At the HISS level, Ag2CoSnS4 (space group I-42m) (+0.8% biaxial strain in the (100) plane) shows a mean atomic volume of 23.0 A^3/atom.